Formula & Symmetry & Case & Theory & Result \\
\hline
orthorhombic Mg5Ni2O8 & No. 71 & species: O2 & r²SCAN & energy to give off O2 1.66 eV per molecule; mass that the first step gives off as O2 3.3 % \\
SrPdGe & Pnma & - & r²SCAN & states at Fermi level 0.545 per eV per atom \\
SrLaF5 & I41md & - & r²SCAN & volume 13.9 Å³ per atom \\
orthorhombic Ag2BaSnS4 & No. 23 & - & HSE06 & calculated least direct gap 1.68 eV \\